Simulation summary

Crystal, Symmetry, measured, Method, Result
LaGa3O6, "P6_3/mmc, No. 194", -, r2SCAN, density 4.86 g/cm³; energy above competing phases 259 meV/atom; cohesive energy 5.22 eV/atom
Nb2SiO7, "P4_2/mcm, No. 132", -, r2SCAN+rVV10, density 2.77 g/cm³; energy above competing phases 90 meV/atom; cohesive energy 6.71 eV/atom
Mn2PdAl, "I4/mmm, No. 139", -, r2SCAN, density 6.78 g/cm³; energy above competing phases 111 meV/atom; cohesive energy 3.89 eV/atom; states at Fermi level 0.42 per eV per atom
Hf2CO2, "P2_1/m, No. 11", -, r2SCAN+rVV10, density 11.28 g/cm³; energy above competing phases 60 meV/atom; cohesive energy 8.06 eV/atom; states at Fermi level 0.04 per eV per atom
TiMoSi2, "P4/mbm, No. 127", -, r2SCAN, density 5.77 g/cm³; energy above competing phases 86 meV/atom; cohesive energy 5.47 eV/atom; states at Fermi level 0.30 per eV per atom
InSnSiN3, "Pna2_1, No. 33", -, r2SCAN+rVV10, density 5.45 g/cm³; energy above competing phases 57 meV/atom; cohesive energy 4.74 eV/atom
Rb3AuO, "Pnma, No. 62", -, r2SCAN, density 4.82 g/cm³; energy above competing phases -5 meV/atom; cohesive energy 2.47 eV/atom
Nb3SbS6, Amm2, -, r2SCAN+rVV10, density 4.62 g/cm³; energy above competing phases 27 meV/atom; cohesive energy 5.26 eV/atom; states at Fermi level 0.32 per eV per atom
Ba3FeWN5, "P-1, No. 2", -, r2SCAN, density 5.89 g/cm³; energy above competing phases 12 meV/atom; cohesive energy 5.20 eV/atom
NbCoPd7, Imm2, -, r2SCAN, density 11.20 g/cm³; energy above competing phases 46 meV/atom; cohesive energy 4.66 eV/atom; states at Fermi level 0.55 per eV per atom
Y2Zn2O5, Pc, -, r2SCAN, density 5.42 g/cm³; energy above competing phases 77 meV/atom; cohesive energy 5.62 eV/atom
MoMnGa8, "Pm-3m, No. 221", -, r2SCAN, density 6.40 g/cm³; energy above competing phases 0 meV/atom; cohesive energy 3.31 eV/atom; states at Fermi level 0.15 per eV per atom
Ca2PdGa7, "P-4m2, No. 115", -, r2SCAN, density 5.80 g/cm³; energy above competing phases 18 meV/atom; cohesive energy 3.33 eV/atom; states at Fermi level 0.29 per eV per atom
Cu2Ni3S4, "I-42d, No. 122", -, r2SCAN+rVV10, density 5.24 g/cm³; cohesive energy 4.25 eV/atom; states at Fermi level 0.501 per eV per atom
BaGa4C5, P21/m, -, r2SCAN+rVV10, density 4.94 g/cm³; energy above competing phases 69 meV/atom; cohesive energy 5.48 eV/atom; states at Fermi level 0.17 per eV per atom
BaPd4Sn12, Im-3, -, r2SCAN, density 7.67 g/cm³; energy above competing phases 30 meV/atom; cohesive energy 3.73 eV/atom; states at Fermi level 0.42 per eV per atom
WO2, "C2/c, No. 15", "WO2 (monoclinic, P21/c): density 10.82 g/cm³ (X-ray density)", r2SCAN+U, density 9.11 g/cm³
Ba2Ge2Bi, "P2_1/m, No. 11", -, r2SCAN, density 5.52 g/cm³; energy above competing phases 56 meV/atom; cohesive energy 3.58 eV/atom
Cu2GeO5, "Pm, No. 6", -, r2SCAN, density 5.18 g/cm³; energy above competing phases 35 meV/atom; cohesive energy 4.27 eV/atom
SrSc2TiS6, "Pnma, No. 62", -, r2SCAN, density 3.21 g/cm³; energy above competing phases 33 meV/atom; cohesive energy 5.26 eV/atom
IrSF, R-3, -, r2SCAN+rVV10, density 8.49 g/cm³; energy above competing phases -3 meV/atom; cohesive energy 4.86 eV/atom
MgBeO2, "P6_3mc, No. 186", -, r2SCAN, density 2.90 g/cm³; energy above competing phases 270 meV/atom; cohesive energy 5.50 eV/atom
Cr2Ge, I4/mcm, -, r2SCAN, density 6.72 g/cm³; energy above competing phases 15 meV/atom; cohesive energy 3.61 eV/atom; states at Fermi level 0.63 per eV per atom
IrSbTe4, "P-1, No. 2", -, r2SCAN+rVV10, density 7.89 g/cm³; energy above competing phases 82 meV/atom; cohesive energy 3.56 eV/atom